- (010) AlCo3Mn2 surface [Cmmm]: RPBE surface energy 2.09 J/m2
- (110) ScLa3O6 surface [Ia-3]: r2SCAN meta-GGA surface energy 0.84 J/m2